Computed values

1. gaseous NbOCl⁺, doublet, cation of: chlorooxoniobium: ωB97X-D3(BJ) Nb-O distance 1.641 Å, Nb-Cl distance 2.221 Å, Cl-Nb-O angle 111 degrees
2. intermediate complex in the ligand exchange Nb(CH₃O)₅ + SiH₂Cl₂ → Nb(CH₃O)₄Cl + SiH₂ClOCH₃ in the gas phase, singlet, with both the reactant and the product bonds: ωB97X-D3(BJ) Nb-O distance (bond that the reaction breaks) 2.13 Å, Nb-O Mayer bond order (bond that the reaction breaks) 0.40, Si-Cl distance (bond that the reaction breaks) 2.17 Å, Si-Cl Mayer bond order (bond that the reaction breaks) 0.83, Nb-Cl distance (bond that the reaction forms) 2.68 Å, Nb-Cl Mayer bond order (bond that the reaction forms) 0.46